## YAgTe2 in P-421m, (101) surface
r2SCAN+rVV10 results
specific surface energy: 0.6 J m⁻²

## (210)-oriented orthorhombic TaAl2 surface in Pnma
r2SCAN meta-GGA results
specific surface energy: 1.8 J m⁻²

## In2Ge2O7 in Fd-3m, (100) surface
r2SCAN meta-GGA results
remark: may be polar
specific surface energy: 2.8 J m⁻²

## (110)-oriented cubic Rb2KFeF6 surface in Fm-3m
r2SCAN+U results
specific surface energy: 0.4 J m⁻²

## (103)-oriented orthorhombic Na3Sr2SbO6 surface in Fddd
r2SCAN meta-GGA results
specific surface energy: 0.6 J m⁻²

## (100)-oriented monoclinic HgCd7In16Br32 surface in C2/m
r2SCAN meta-GGA results
specific surface energy: 0.1 J m⁻²

## (010)-oriented orthorhombic Ba3Lu2O6 surface in Cmce
r2SCAN meta-GGA results
specific surface energy: 0.7 J m⁻²

## (010)-oriented orthorhombic Ti3Ta2B6 surface in Cmmm
r2SCAN meta-GGA results
specific surface energy: 3.2 J m⁻²